Simulation summary

formula  functional  remark  energy difference between substitutional Y and the most stable state of Y there [eV]  excess energy of the Y_Ir–V_Ir defect complex over the most favorable Y state there [eV]
Y diffusion along the Σ11 [1-10] symmetric tilt boundary with a (113) boundary plane in fcc Ir  DFT (PBEsol)  the same calculation in r2SCAN missed its lab check  0.28  0.00